Computed values

acetylacetonate adsorbed on Ru(10-11), 0.93 nm² cell, acac: acetylacetonate
functional: RPBE//rev-vdW-DF2
remark: not checked against measurements; at best metastable in rev-vdW-DF2; a forced packing, past saturation
mean energy of formation per adspecies at a surface density of 5.4 nm⁻², relative to CH4(g), H2O(g) and H2(g): 8.05 eV

amorphous Si3N4 with 4.3 NH2 and 4.3 NH per nm², carrying the product of Mo(cht)(CO)3 → Mo(cht)(CO)2* + CO, reaction Mo(cht)(CO)2* + H2 → MoH(cht)(CO)2* + H* (with that H on an atom that held the fragment), 1.16 nm² cell
functional: HSE06-D3(BJ)//r²SCAN+rVV10
remark: not checked against measurements; its edge-sharing tetrahedra may be unusually reactive; one patch of a glass that a learned potential made; other bonds change too; the reference surface relaxed to a lower form; the slab has a lower form
energy of the adsorbed products relative to the separated reactants: 0.47 eV